Calculated properties

According to GGA-PBEsol, Ba1 Mg1 Si1 (Pnma) has a Voigt–Reuss–Hill shear modulus of 25.93 GPa, an E_VRH of 63.58 GPa, a Poisson's ratio from the Hill-averaged bulk and shear moduli of 0.226, a polycrystalline longitudinal elastic wave velocity vl of 4.314 km/s, a polycrystalline shear wave velocity of 2.566 km/s and a Debye temperature derived from elastic moduli of 283.1 K.

At the GGA-PBEsol level, H1 Na1 Sb2 Sr3 (Immm) shows a Voigt–Reuss–Hill shear modulus of 25.55 GPa, an E_VRH of 61.76 GPa, a Poisson's ratio from the Hill-averaged bulk and shear moduli of 0.208, a polycrystalline longitudinal elastic wave velocity vl of 3.976 km/s and a polycrystalline shear wave velocity of 2.413 km/s.